First-principles data

- InGaAl2S5O [P1], +3% biaxial strain in the (001) plane: HSE calculated smallest direct gap 2.175 eV
- ordered LiCl0.5Br0.5 [Amm2]: GGA-PBEsol calculated band gap 4.16 eV